Compound	Space group	Functional	Bulk modulus [GPa]	measured
V$_3$GaC$_2$	P6$_3$/mmc	DFT (r2SCAN)	216	-
CdZn4Se4S	Imm2	DFT (r2SCAN)	64	-
CaNi$_2$P$_4$	Fddd	DFT (r2SCAN)	116	-
rock-salt LiBr	Fm-3m	DFT (r2SCAN)	28	bulk modulus 24.7 GPa
L10-ordered FeAu	-	DFT (r2SCAN)	159	-
Ni$_2$PtAl$_3$	P4/mmm	DFT (r2SCAN)	186	-
CaBeO$_2$	P3$_1$21	DFT (r2SCAN)	144	-
CuHg$_2$GaS$_4$	I-42m	DFT (r2SCAN)	69	-
Ti3Zn2Ga	Cmmm	r²SCAN+rVV10	121	-
MgCdGe$_2$P$_4$	I-4	DFT (r2SCAN)	73	-
Y$_2$Ir$_6$B	Fm-3m	DFT (r2SCAN)	239	-
chalcopyrite CdGeP2	I-42d	DFT (r2SCAN)	74	-
CdGa$_2$SiAs$_4$	I-42m	DFT (r2SCAN)	70	-
Fe8Co2Si	C2/m	DFT (r2SCAN)	182	-
HfCo	Pm-3m	DFT (r2SCAN)	149	-
Co$_4$Zn$_3$	I4/mmm	DFT (r2SCAN)	150	-